Within r2SCAN, monoclinic C2 La2 N4 O1 (C2/c) is found to have an average on-site force constant of La of 165 N/m, an average on-site force constant of C of 861 N/m, an average on-site force constant of O of 121 N/m and an average on-site force constant of N of 476 N/m.